Calculated properties

a-SiCN:H with 39 at.% H (modeled as Si36N22C28H54), reaction Si-CH3 + NH3 → Si-NH2 + CH4 of one molecule with one Si-CH3 bond, attack at the Si of one SiN2C2 unit, 1.87 Å bond taken as typical, leaving C attached to 3 H and 1 Si at 110°, 111° and 113° to this bond
functional: rev-vdW-DF2 on r2SCAN+rVV10 geometries
remark: the same calculation in r2SCAN+rVV10 missed its lab check on reaction energies; the glass is a bond-switching model
reaction energy (relative to the gas-phase molecule and pristine glass, by-product in the gas phase, negative if exothermic): -0.70 eV

otherwise H-covered 4H-SiC(0001), reaction SiH2(g) → SiH2* (addition to dangling bonds; one Si atom bonds to the bare site) at a bare Si atom, a neighbouring Si bears H, 0.98 nm² cell
functional: ωB97M-V//r2SCAN+rVV10
remark: not checked against measurements; a structure isn't fully relaxed
reaction energy ΔE, separated reactants → product: -2.59 eV

reaction BC* → B* + C* on Al-terminated γ-TiAl(110)
functional: r2SCAN+rVV10//rev-vdW-DF2
remark: not checked against measurements; the slab's lower magnetic state isn't used
ΔE_rxn (species adsorbed separately): 0.43 eV

Mo (110), bare, reaction HfCl4 → HfCl3* + Cl* at a full inhibitor layer of 3-hexyne (bound by hexyne → C6H9* + ½ H2; 3.3 per nm²), less one molecule per cell,, 1.54 nm² supercell
functional: optB88-vdW//r2SCAN+rVV10
remark: not checked against measurements
reaction energy from the separated reactants to the adsorbed products: -1.73 eV

the reaction RhH(PF3)3* → Rh(PF3)3* + H* on Rh(111)
functional: RPBE//rev-vdW-DF2
remark: this method puts whole depositions too far uphill; a bond is so stretched that an adsorbate may be little more than its pieces
ΔE_rxn (species adsorbed separately): -0.18 eV

AlH(N(CH3)2)* → AlH* + N(CH3)2* on the Al-terminated RuAl(100) surface
functional: rev-vdW-DF2
remark: this method puts whole depositions too far uphill
ΔE_rxn (species adsorbed separately): 0.70 eV

decomposition of surface-bound CH3CHCH2 to surface-bound CH2CHCH2 and hydrogen adatom on Ir(111)
functional: r2SCAN+rVV10//rev-vdW-DF2
remark: not checked against measurements
ΔE_rxn (species adsorbed separately): -0.53 eV

reaction cyclo[C(CCH)CCHCHCH]* → cyclo[C(C)CCHCHCH]* + CH* on Ni/Si-terminated NiSi(111)
functional: r2SCAN+rVV10//rev-vdW-DF2
remark: not checked against measurements; the surface itself rearranges
ΔE_rxn (species adsorbed separately): 0.11 eV

a-Si3N4 with 4.3 NH2/nm² and 4.3 NH/nm², reaction N-H* + MoO2Cl2 → N-MoO2Cl* + HCl at a full inhibitor layer of benzenethiol (bound by PhSH + NH2* → C6H5S* + NH3; 3.4 per nm²), less one molecule per cell,, 1.16 nm² supercell
functional: ωB97M-V//r2SCAN+rVV10
remark: not checked against measurements; its edge-sharing tetrahedra may be unusually reactive; one patch of a glass that a learned potential made; other bonds change too; the slab has a lower form
reaction energy from the separated reactants to the adsorbed products: -0.58 eV
E(separated products) − E(separated reactants): 0.09 eV

H/Si(001)-(2×1), H-covered everywhere but the reaction site, reaction SiH3* + H* → SiH2* + H2(g) (elimination from an adsorbed fragment; the group's H leaves with the other site's H) at the two atoms of one dimer (Si-SiH3 and Si-H), 2.36 nm² surface cell
functional: ωB97M-V//r2SCAN+rVV10
remark: not checked against measurements
reaction energy to the separated products at the best site found: 1.55 eV

splitting of surface-bound Al(N(CH3)3) into Al and N(CH3)3 adsorbates on an Al3Ta(110) slab terminated by a layer of aluminum
functional: rev-vdW-DF2
remark: this method puts whole depositions too far uphill
ΔE_rxn (species adsorbed separately): -0.45 eV

reaction chain-C6* → 2 CCC* on Si-terminated tetragonal MoSi2(112), chain-C6: a chain of bare carbon atoms
functional: rev-vdW-DF2
remark: not checked against measurements; the surface itself rearranges
ΔE_rxn (species adsorbed separately): 0.54 eV

reaction CN* → C* + N* on N/Ti-terminated TiN(100)
functional: RPBE//rev-vdW-DF2
remark: not checked against measurements
ΔE_rxn (species adsorbed separately): 3.04 eV

m-ZrO2(-111) hydroxylated with 4.5 bridging OH nm⁻², reaction O-H* + HfCp(NMe2)3 → O-Hf(NMe2)3* + CpH (HfCp(NMe2)3 = (cyclopentadienyl)tris(dimethylamido)hafnium), 1.33 nm² supercell
functional: optB88-vdW//r2SCAN+rVV10
remark: not checked against measurements; other bonds change too
reaction energy from the separated reactants to the adsorbed products: -2.97 eV
E(separated products) − E(separated reactants): -2.30 eV
desorption energy E_des of the gas-phase product: 0.67 eV

the reaction TaI2* + H* → TaI* + HI* on N-terminated ε-TaN(10-11)
functional: r2SCAN+rVV10//rev-vdW-DF2
remark: this method puts whole depositions too far uphill
ΔE_rxn (species adsorbed separately): 2.49 eV

amorphous HfO2 film surface with an areal OH density of 6.7/nm², reaction [C2H5O]* + MoCl5 → Cl* + [C2H5O]MoCl4 at a full inhibitor layer of ethanol (bound by EtOH + OH* → C2H5O* + H2O; 5.9 per nm²), less one molecule per cell,, 1.19 nm² supercell
functional: HSE06-D3(BJ)//r2SCAN+rVV10
remark: not checked against measurements; one patch of a glass that a learned potential made; the separated products may be too high
E(separated products) − E(separated reactants): -0.97 eV

amorphous SiO2 film surface with an areal OH density of 4.1/nm², reaction O-H* + Si(nBu)(OH)3 → O-Si(nBu)(OH)2* + H2O (Si(nBu)(OH)3 = butyltrihydroxysilane), 1.45 nm² supercell
functional: optB88-vdW//r2SCAN+rVV10
remark: not checked against measurements; one patch of a glass that a learned potential made; the slab has a lower form
reaction energy from the separated reactants to the adsorbed products: -1.63 eV
E(separated products) − E(separated reactants): -0.98 eV
E(separated products) − E(separated reactants), with the surface annealed: -1.15 eV
desorption energy E_des of the gas-phase product: 0.65 eV

amorphous Al2O3 film surface with an areal OH density of 7.2/nm², reaction O-H* + MoO2Cl2 → O-MoO2Cl* + HCl at a full inhibitor layer of butanoic acid (bound by nPrCOOH + OH* → C4H7O2* + H2O; 4.5 per nm²), 1.11 nm² supercell
functional: rev-vdW-DF2//r2SCAN+rVV10
remark: not checked against measurements; one patch of a glass that a learned potential made; the slab has a lower form
E(separated products) − E(separated reactants): 1.49 eV

otherwise clean Si(001)-(2×1) with all first-layer atoms being Ge, reaction PH2* → PH* + H* (decomposition of an adsorbed fragment; the group's H moves to a surface Ge atom that is two bonds from its site, and its P atom bonds to a surface Ge atom that is two bonds from its site) at the two atoms of one dimer (Ge-PH2 and Ge-H), 2.36 nm² surface cell
functional: HSE06-D3(BJ)//r2SCAN+rVV10
remark: not checked against measurements
E_rxn to the product, at the best site located: 0.03 eV

the reaction BHCl* → BH* + Cl* on Ni(111)
functional: RPBE//rev-vdW-DF2
remark: not checked against measurements
ΔE_rxn (species adsorbed separately): -0.05 eV

Ru (0001), bare, reaction Hf(NMe2)4 → Hf(NMe2)3* + NMe2* (Hf(NMe2)4 = tetrakis(dimethylamido)hafnium) at a full inhibitor layer of 1,2,4-triazole (bound by triazole → C2H3N3*; 3.8 per nm²), less one molecule per cell,, 1.57 nm² supercell
functional: r2SCAN+rVV10
remark: not checked against measurements; the inhibitors move aside, over an unknown barrier
reaction energy from the separated reactants to the adsorbed products: -2.13 eV

amorphous Al2SiO5 network, reaction Al-O + HF → Al-F + H-O of one molecule with one Al-O bond, one bond chosen as representative, 1.8 Å long, coordination 4 O at the attacked Al and 3 Al at the leaving O, angles to the bond at that O 123° and 127°
functional: r2SCAN on r2SCAN+rVV10 geometries
remark: the same calculation in r2SCAN+rVV10 missed its lab check on reaction energies; a learned potential made the glass; other bonds change too; the search is unsure in glasses with a metal; the molecule falls apart with no barrier; the attacked bond doesn't fully break
energy of the product minus that of the free molecule plus the empty glass: 0.20 eV

splitting of CH3C(O)NC* into co-products CH3* and CNCO* on the (0001) face of cobalt
functional: RPBE//rev-vdW-DF2
remark: not checked against measurements
ΔE_rxn (species adsorbed separately): 0.65 eV

splitting of CH3CH* into co-products CH3* and CH* on the (111) face of platinum
functional: r2SCAN+rVV10//rev-vdW-DF2
remark: not checked against measurements
ΔE_rxn (species adsorbed separately): -0.52 eV

amorphous Si2N2O network, reaction Si-N + HBr → Si-Br + H-N of one molecule with one Si-N bond, one representative bond, length 1.76 Å, reacting Si center with 1 O and 3 N neighbors, departing N with 3 Si at 134° and 139° relative to the bond
functional: rev-vdW-DF2 on r2SCAN+rVV10 geometries
remark: the same calculation in r2SCAN+rVV10 missed its lab check on reaction energies; a learned potential made the glass; the molecule splits at another bond first
energy of the product minus that of the free molecule plus the empty glass: 2.00 eV

reaction MoH(Cp)* → Mo(Cp)* + H* on Si-terminated Mo3Si(110)
functional: RPBE//rev-vdW-DF2
remark: this method puts whole depositions too far uphill
ΔE_rxn (species adsorbed separately): 0.15 eV

Cu (111), bare, reaction [C6H6N]* + Hf(MeCp)2Me(OMe) → Me* + [C6H6N]Hf(MeCp)2(OMe) (Hf(MeCp)2Me(OMe) = methoxo(methyl)bis(methylcyclopentadienyl)hafnium) at a full inhibitor layer of aniline (bound by aniline → C6H6N* + ½ H2; 5.4 per nm²), less one molecule per cell,, 1.48 nm² supercell
functional: rev-vdW-DF2//r2SCAN+rVV10
remark: not checked against measurements; a surface atom is drawn up, over an unknown barrier
reaction energy from the separated reactants to the adsorbed products: 0.79 eV

surface decomposition of COOH* to CO2* + H* on the Si termination of tetragonal-phase WSi2(112)
functional: r2SCAN+rVV10//rev-vdW-DF2
remark: not checked against measurements
ΔE_rxn (species adsorbed separately): -0.89 eV

decomposition of surface-bound AlHBr to surface-bound AlBr and hydrogen adatom on W(110)
functional: r2SCAN+rVV10//rev-vdW-DF2
remark: this method puts whole depositions too far uphill
ΔE_rxn (species adsorbed separately): -0.22 eV

amorphous SiO2 network averaging 1/6 OH group per Si atom (model stoichiometry Si36O75H6), reaction Si-O + HCl → Si-Cl + H-O of one molecule with one Si-O bond, lowest among the bonds of this kind examined
functional: r2SCAN+rVV10
remark: this method missed its lab check on reaction energies; the glass is a bond-switching model
energy of the product minus that of the free molecule plus the empty glass: -0.24 eV

amorphous La2Si2O7 network, reaction Si-O + H2O → Si-OH + H-O of one molecule with one Si-O bond, one 1.62 Å bond screened for low product energy, nearest neighbours 4 O for the attacked Si and 1 Si plus 2 La for the leaving O, whose remaining bonds lie 100° and 145° from this one
functional: r2SCAN+rVV10
remark: this method missed its lab check on reaction energies; a learned potential made the glass; other bonds change too; the search is unsure in glasses with a metal
energy of the product minus that of the free molecule plus the empty glass: -1.39 eV

amorphous SiOCN (hydrogen content 11 at.%, cell composition Si40O40N18C10H14), reaction Si-O + HF → Si-F + H-O of one molecule with one Si-O bond, at one 1.65 Å bond picked for a low transition state, with the attacked Si bonded to 1 O, 2 N and 1 C, and the leaving O to 2 Si at an angle of 121° to the bond
functional: rev-vdW-DF2 on r2SCAN+rVV10 geometries
remark: the same calculation in r2SCAN+rVV10 missed its lab check on reaction energies; the glass is a bond-switching model
energy of the product minus that of the free molecule plus the empty glass: -0.29 eV